According to PBEsol, Ti replacing In in tetragonal MgInAlTe4 [I-4] (1 in 5) has a net spin moment of the cell of 1 μB and a largest spin moment on one atom of 0.716 μB. At the N12 level, a (001)-oriented surface of monoclinic SrRh2As2 [P21/c] (16.7 Å film) shows a work function of 3.8 eV. According to AM05, rhombohedral Mg2Pb3S3Se2 [R3m] (remark: doubtful: it includes the strain energy of another functional's geometry) has an energy of formation of -0.9 eV per atom. At the PBEsol level, orthorhombic Ti3MoIr2 [Cmmm] (remark: without LO-TO splitting) shows a top optical phonon of 298 cm⁻¹. At the PBEsol level, Ga replacing Sb (8-fold site) in hexagonal La3TiSb5 [P63/mcm] (1 in 20) shows a substitution energy of 1.1 eV. According to r2SCAN+SOC, tetragonal CsClF [I4/mmm] (remark: doubtful) has a hole mass (harmonic mean over directions) of 8.189 m_e. According to r2SCAN+D3(BJ), Te substituting for P (next to 2 Al and 2 B) in GaAl3B2P6 [C2] (1 in 18) (remark: doubtful) has a substitution energy of 1.7 eV. According to r²SCAN, Co3Ni3Si4 [Pmm2] has a lattice constant a of 3.787 Å, a lattice constant b of 4.745 Å and a lattice constant c of 6.540 Å. According to r²SCAN, a (010)-oriented surface of orthorhombic ScCoP [Pnma] (5.6 Å film) has a mean distance to the nearest neighbour of 2.347 Å, a distance between the film's outermost nuclei of 3.838 Å and a shortest distance between two atoms of 2.132 Å. According to r²SCAN, the (110) surface of AuCu2Zn [Pmmm] (13.1 Å film) has a density of states within about 0.2 eV of the Fermi level of 0.280 states/eV per atom. At the SevenNet-0 (machine-learned potential) level, tetragonal SrMoF6 [I4/m] (remark: without LO-TO splitting) shows a top optical phonon of 601 cm⁻¹. At the r²SCAN level, a (010)-oriented surface of monoclinic MgSnPAs [Cc] (4.2 Å film) shows a surface energy of 0.6 J/m². According to r²SCAN, a neutral Ca vacancy in rhombohedral Ca3LaY3Te8 [R-3m] (30-atom cell, from the pure elements) has a defect formation energy of 1.7 eV. At the HISS level, cubic Ba2LaRuO6 [Fm-3m] (remark: not the ground state) shows a theoretical band gap of 3.2 eV. At the PET-OMAD-S (machine-learned potential) level, a neutral In vacancy (5-fold site) in tetragonal Sr2CaPd4In3 [P-4m2] (30-atom cell, from the pure elements) shows a defect formation energy of 1.3 eV. At the LDA level, hexagonal Pt2Sn3 [P63/mmc] shows a density of states within about 0.4 eV of the Fermi level of 0.324 states/eV per atom. At the mBEEF level, a (010)-oriented surface of orthorhombic ScAgTe2O8 [Cmmm] (7.1 Å film) (remark: doubtful: the gap is so narrow that the bands may be crossed or inverted) shows a theoretical smallest direct gap of 0.104 eV. According to PBEsol, neutral Cu on the Si site (next to 6 Cu and 3 Mg) in trigonal MgCuSi [P31m] (27-atom cell, from the pure elements) has a defect formation energy of 0.2 eV. At the PBEsol level, a neutral Mg vacancy in rhombohedral MgZn2WO6 [R3] (40-atom cell) shows a net spin moment of the cell of 2 μB and a largest spin moment on one atom of 0.228 μB. At the PBEsol level, a (100)-oriented surface of tetragonal Ag2In2Sn [P4/mbm] (4.1 Å film) shows a work function of 4.0 eV. At the r2SCAN+D3(BJ)-ATM level, Zn replacing Bi in monoclinic Rb2LaBiSe4 [P2/m] (1 in 4) shows a net spin moment of the cell of 1 μB and a largest spin moment on one atom of 0.366 μB. According to PBEsol, monoclinic Ag2SiTe3 [P21/c] (remark: doubtful) has a hole mass (harmonic mean over directions) of 0.565 m_e. According to HSE06, a (001)-oriented surface of orthorhombic PbS2 [Pnnm] (10.9 Å film) has a theoretical band gap of 0.9 eV. According to PET-OMat-S+D3(BJ) (machine-learned potential), Ge replacing As (site 1 of 4) in monoclinic In7GaAs4Sb4 [Pm] (1 in 8) has a substitution energy of 0.6 eV. According to HSE06, Ba substituting for La in KLaTi2O6 [Imm2] (1 in 4) (remark: doubtful: the cells may be in different spin or electronic states, so their differences needn't come from the stated change) has a theoretical widest gap near the Fermi level of 3.251 eV. According to SevenNet-0 (machine-learned potential), a neutral Sb vacancy in rhombohedral Cs5CuSb2 [R-3m] (32-atom cell, from the pure elements) has a defect formation energy of 1.7 eV. According to r²SCAN, orthorhombic Zn7SSe6 [Imm2] has a lattice constant a of 3.978 Å, a lattice constant b of 27.86 Å and a lattice constant c of 5.622 Å. According to MACE-MPA-0 (machine-learned potential), orthorhombic In2Ga3P4As [Imm2] has a volume of 24 Å³ per atom. According to WC, cubic Li3AgF4 [Pm-3m] has a mean electron mass of 0.56 electron masses. According to HSE06, the (11-20) surface of GaAlBi2 [R3m] (11.2 Å film) (remark: doubtful: it includes the strain energy of another functional's geometry) has a surface energy of 0.4 J/m². At the SevenNet-0 (machine-learned potential) level, a (101)-oriented surface of tetragonal Ti3Co5Al2 [P4/mmm] (11.4 Å film) shows a surface energy of 2.1 J/m². According to PBEsol, monoclinic Ba2Au6AgZn [C2/m] has a density of states within about 0.2 eV of the Fermi level of 0.363 states/eV per atom.